First-principles data

| compound | symmetry | theory | result |
|---|---|---|---|
| CaLa2GeN | P4/mmm | r2SCAN meta-GGA | resistivity times mean free path along worst axis 24.8 ×10⁻¹⁶ Ω m² |
| tetragonal Y3Pt12Sb | P4/mmm, no. 123 | r2SCAN meta-GGA | resistivity times mean free path along worst axis 27.9 ×10⁻¹⁶ Ω m² |
| monoclinic MnNi5Rh4 | C2/m, no. 12 | r2SCAN meta-GGA | resistivity times mean free path along worst axis 12.1 ×10⁻¹⁶ Ω m²; spin polarisation of current 27 % |
| YCo2Ge2 | P4/nmm | r2SCAN meta-GGA | resistivity times mean free path along worst axis 46.4 ×10⁻¹⁶ Ω m² |
| orthorhombic La12Cu5Sn | Immm, no. 71 | r2SCAN meta-GGA | resistivity times mean free path along worst axis 33.7 ×10⁻¹⁶ Ω m² |
| orthorhombic Ta3Ag | Cmmm, no. 65 | r2SCAN meta-GGA | resistivity times mean free path along worst axis 17.6 ×10⁻¹⁶ Ω m² |
| triclinic Re4Al11 | P-1, no. 2 | r2SCAN meta-GGA | resistivity times mean free path along worst axis 74.8 ×10⁻¹⁶ Ω m² |
| hexagonal Zr5CuSn3 | P63/mcm, no. 193 | r2SCAN meta-GGA | resistivity times mean free path along worst axis 37.8 ×10⁻¹⁶ Ω m² |
| tetragonal La3Rh2(CN)2N | I4/mmm, no. 139 | r2SCAN meta-GGA | resistivity times mean free path along worst axis 38.2 ×10⁻¹⁶ Ω m² |
| CeAm5N6 | C2/m | r2SCAN meta-GGA | resistivity times mean free path along worst axis 43.0 ×10⁻¹⁶ Ω m²; spin polarisation of current 100 % |
| tetragonal Ti9ZnBi2 | P4/mmm, no. 123 | r2SCAN meta-GGA | resistivity times mean free path along worst axis 46.2 ×10⁻¹⁶ Ω m² |
| hexagonal Hf7Co3 | P63mc, no. 186 | r2SCAN meta-GGA | resistivity times mean free path along worst axis 28.8 ×10⁻¹⁶ Ω m² |
| tetragonal La2Ir4InSi3 | P-4m2, no. 115 | r2SCAN meta-GGA | resistivity times mean free path along worst axis 22.5 ×10⁻¹⁶ Ω m² |
| tetragonal LaCrAl5 | P4/mmm, no. 123 | r2SCAN meta-GGA | resistivity times mean free path along worst axis 48.1 ×10⁻¹⁶ Ω m² |
| orthorhombic Ba2Pd3As5 | Ibam, no. 72 | r2SCAN meta-GGA | resistivity times mean free path along worst axis 44.3 ×10⁻¹⁶ Ω m² |
| orthorhombic Ca2Zn3Ga5 | Ibam, no. 72 | r2SCAN meta-GGA | resistivity times mean free path along worst axis 17.7 ×10⁻¹⁶ Ω m² |
| hexagonal BaInSi | P63/mmc, no. 194 | r2SCAN meta-GGA | resistivity times mean free path along worst axis 30.5 ×10⁻¹⁶ Ω m² |
| tetragonal ScMg5 | P4/mmm, no. 123 | r2SCAN meta-GGA | resistivity times mean free path along worst axis 16.1 ×10⁻¹⁶ Ω m²; spin polarisation of current -7 % |
| tetragonal Co5Ga4Al | P4/mmm, no. 123 | r2SCAN meta-GGA | resistivity times mean free path along worst axis 31.0 ×10⁻¹⁶ Ω m² |
| rhombohedral SnBi3 | R-3m, no. 166 | r2SCAN+rVV10 | resistivity times mean free path along worst axis 24.7 ×10⁻¹⁶ Ω m² |
| monoclinic Sr8PdPtAu2 | P2/m, no. 10 | r2SCAN meta-GGA | resistivity times mean free path along worst axis 49.2 ×10⁻¹⁶ Ω m² |
| rhombohedral LaPd4CuZn2 | R-3m, no. 166 | r2SCAN meta-GGA | resistivity times mean free path along worst axis 15.0 ×10⁻¹⁶ Ω m² |
| tetragonal Cu4FeSe4 | I-42m, no. 121 | r2SCAN meta-GGA | resistivity times mean free path along worst axis 32.5 ×10⁻¹⁶ Ω m²; spin polarisation of current 100 % |
| tetragonal Mg2Ir5SnB2 | P4/mbm, no. 127 | r2SCAN meta-GGA | resistivity times mean free path along worst axis 40.0 ×10⁻¹⁶ Ω m² |
| hexagonal Pd6Ge2S | P-62m, no. 189 | r2SCAN meta-GGA | resistivity times mean free path along worst axis 18.8 ×10⁻¹⁶ Ω m² |
| tetragonal Zr3Mn2Cu | P4/mmm, no. 123 | r2SCAN meta-GGA | resistivity times mean free path along worst axis 21.5 ×10⁻¹⁶ Ω m²; spin polarisation of current 15 % |
| rhombohedral Sc4Ir2Pt | R-3m, no. 166 | r2SCAN meta-GGA | resistivity times mean free path along worst axis 15.1 ×10⁻¹⁶ Ω m² |
| Ti6RhC4 | Cmcm | r2SCAN meta-GGA | resistivity times mean free path along worst axis 41.5 ×10⁻¹⁶ Ω m² |
| tetragonal PdIn6 | P4/mmm, no. 123 | r2SCAN meta-GGA | resistivity times mean free path along worst axis 11.2 ×10⁻¹⁶ Ω m² |
| rhombohedral Pt2CuGe4 | R-3m, no. 166 | r2SCAN meta-GGA | resistivity times mean free path along worst axis 16.8 ×10⁻¹⁶ Ω m² |
| LaPd5In2 | Immm | r2SCAN meta-GGA | resistivity times mean free path along worst axis 30.4 ×10⁻¹⁶ Ω m² |
| tetragonal W3Al4 | I4/mmm, no. 139 | r2SCAN meta-GGA | resistivity times mean free path along worst axis 36.5 ×10⁻¹⁶ Ω m² |